Calculated properties

Within r²SCAN with semicore states, an O atom (bonded to 1 In, 1 Ga and 1 Zn at 1.79 to 2.15 Å) in underdense amorphous InGaZnO4 of density 5.24 g/cm³ (defect-free, quenched sample 6) (remark: such values missed their lab check; a learned potential made the glass) is found to have a C_Q (e²qQ/h) of ¹⁷O of 3.96 MHz.